Task: estimate the PBEsol result for Zn on Si's site in zinc-blende GeSi (F-43m) (ordered model, charge -2).
Answer: Zn–Ge distance to the 4 nearest Ge neighbors 2.37 Å and Zn–Ge stretching force constant for the 4 nearest Ge neighbors 6.5 eV/Å²